{"formula": "titanium disilicide (TiSi2)", "sg": "Fddd, #70", "case": "C54 phase, b < a < c, uniaxial tension along [001], all other stress components relaxed", "xc": "r2SCAN", "remark": "past the first instability in r2SCAN", "minimum Ti–Si distance at maximum stress among atoms that are neighbors in the unstrained crystal [angstrom]": 2.64, "longest Ti-Si distance at maximum stress among pairs that are neighbours in the undeformed lattice [angstrom]": 2.95, "shortest Si–Si bond length at peak stress among bonds present in the unstrained crystal [angstrom]": 2.55, "maximum Si-Si distance at maximum stress among pairs that are neighbors at zero strain [angstrom]": 2.90}